Computed values

| crystal | symmetry | functional | Ca-3d N(EF) per eV per Ca atom | Au-5d N(EF) per eV per Au atom | In-5s N(EF) per eV per In atom | In-5p N(EF) per eV per In atom |
|---|---|---|---|---|---|---|
| Ca3Au4In | R-3m, rhombohedral | DFT-r2SCAN | 0.39 | 0.045 | 0.037 | 0.77 |